Computed values

β-lithium phosphate, C_O center, 4b position, fractional coordinates 0.21, 0.69, 0.4; r2SCAN with HSE06 band edges; E(+4/+3) - E_VBM: 0.96 eV
Pnma PbBr2(100) on Pnma Ca2Si(100); r2SCAN+rVV10 with HSE06 band edges (remark: this method missed its lab check); conduction band discontinuity ΔEc (positive if higher in the film): -0.23 eV
trigonal Au2BaIn2Sr (space group P-3m1); r2SCAN meta-GGA; gold electric field gradient (Vzz): 29.2 ×10²¹ V/m²; ηQ(Au): 0.00
tetragonal As2CoRhSr (space group I-4m2); r2SCAN meta-GGA; Weiss constant θ: 77 K; lowest magnon propagation speed: 9.8 km s⁻¹
ScNiRhPd (space group Pmmm); r2SCAN with spin–orbit coupling; Sc orbital moment for magnetization along the c axis: 0.000 μ_B; Rh orbital moment for magnetization along the c axis: 0.029 μ_B; Pd orbital moment for magnetization along the c axis: 0.014 μ_B; mL(Sc) with spins along the a direction: -0.002 μ_B
triclinic BiO11Sr2V3 (space group P-1), vanadium-on-Bi antisite, under the most favorable growth conditions for the defect; r2SCAN with HSE06 band edges (remark: further charges may be stable); defect formation energy at mid-gap: 0.48 eV
Cu2MgSnSe4 (space group P-42m), holes; HSE06 with spin–orbit coupling; maximum PF/τ at 300 K with a Seebeck coefficient of at least 100 μV/K in magnitude: 7.9 ×10¹⁰ W/(m K² s)
Rh2Ir2Pt (space group P-3m1), 193Ir Mössbauer spectrum; r2SCAN meta-GGA; quadrupolar splitting for Ir: 0.20 mm/s; iridium electric field gradient (Vzz): 1.28 ×10²¹ V/m²; ηQ(Ir): 0.00
diamond (carbon), As_C-As_C complex; r2SCAN meta-GGA (remark: As_C–As_C(0) is lower with its parts further apart); E(+1/0) - E_VBM: 3.38 eV
lithium niobate-type magnesium titanate, O_i center, under the most favorable growth conditions for the defect; r2SCAN with HSE06 band edges (remark: further charges may be stable); defect formation energy at the valence band maximum (q = +3): -0.15 eV; defect formation energy at the valence band maximum (q = +2): 0.89 eV
VRuIr (space group Cmcm); r2SCAN meta-GGA; iridium electric field gradient (Vzz): 7.32 ×10²¹ V/m²; ηQ(Ir): 0.42; abs(CQ) for Ir: 144 MHz; highest ν_NQR(Ir): 74.3 MHz
monoclinic CoGaRh6 (space group C2/m); r2SCAN with spin–orbit coupling; magnetic anisotropy constant K: 0.91 MJ/m³; magnetic anisotropy ΔE: 0.62 meV per magnetic atom
rhombohedral La6O12W (space group R-3), W_i center, under the most favorable growth conditions for the defect; r2SCAN with HSE06 band edges (remark: further charges may be stable); defect formation energy at the valence band maximum (q = +6): -14.21 eV; defect formation energy at the valence band maximum (q = +5): -11.77 eV; defect formation energy at the valence band maximum (q = +4): -9.21 eV; defect formation energy at the valence band maximum (q = +3): -6.04 eV; defect formation energy at the valence band maximum (q = +2): -2.73 eV; defect formation energy at the valence band maximum (q = +1): 0.69 eV
a-Mg54La46 (at.%); r2SCAN meta-GGA (remark: a learned potential made the glass); Young's modulus (Y): 29.846 GPa
CrSnIrO6 (space group P42nm); r2SCAN+U; calculated band gap including spin-orbit coupling: 0.40 eV
trigonal Br6CaKMn (space group P-31c); HSE06 hybrid DFT; magnitude of the largest Br magnetic moment within atomic spheres: 0.13 μ_B